DFT (PBEsol) run on Sn3Al3Zn6Zr4 (Fmmm) (remark: doubtful) finished: energy of mixing ΔE_mix (reference states: Zr2Zn3Al3 and Zr2Zn3Sn3, both in space group Pmmm) = -30.14 meV atom⁻¹